First-principles data

According to r²SCAN with HSE06 band edges, S on Se's site in RhPSe in P213 (in the growth that favours it most) has a formation energy with Fermi level in mid gap of 0.23 eV.